formula	case	functional	remark	shortest Sb–P distance around Sb (×4) [Å]	Sb–P bond-stretching force constant (4 nearest P neighbours) [eV/Å²]
cubic BP	Sb at the B position (Sb<sub>B</sub>), net charge +2 e	hybrid DFT (HSE06)	from a small supercell, whose images affect the defect strongly	2.32	16.7